layered perovskite strontium orthotitanate, ε_biax = +1% in the (110) plane | r²SCAN | strain-induced change in total energy: 2.133 meV/atom | avg. in-plane stress (+ = tension): 2.702 GPa
BaSrCu4O4 (I-4m2) | r²SCAN (remark: doubtful: two programs disagree under PBEsol) | c-axis lattice parameter: 9.932 Å
MgCd2S3 (Immm) | r²SCAN+rVV10 | theoretical bandgap: 1.15 eV
NbV2In3 (C2/m) | PBEsol | formation energy: 0.17 eV/atom